Computed values

Formula & Space group & System & Functional & Result \\
\hline
hexagonal In$_{2}$GaAlO$_{6}$ & P$\bar{6}$m2, No. 187 & +3% axial strain in the [0001] direction & PBE & E$_{strained}$ − E$_{unstrained}$ 6.181 meV/atom; σ$_{uniaxial}$ (tensile > 0) 6.060 GPa \\
trigonal PbSn$_{2}$Se$_{3}$ & P$\bar{3}$m1, No. 164 & -4.5% [0001] uniaxial strain, lateral dimensions fixed & PBEsol & E$_{strained}$ − E$_{unstrained}$ 14.06 meV/atom; σ$_{uniaxial}$ (tensile > 0) -3.732 GPa \\
Al3As2Sb & Cm & +3% biaxial strain in the (001) plane, other dimensions held & r2SCAN & E$_{strained}$ − E$_{unstrained}$ 21.17 meV/atom; ⟨σ$_{∥}$⟩ (tension positive) 4.261 GPa \\
PdPtSn8 & C222 & +3% uniaxial strain along [100], other dimensions held & PBEsol & E$_{strained}$ − E$_{unstrained}$ 7.540 meV/atom; σ$_{uniaxial}$ (tensile > 0) 3.383 GPa \\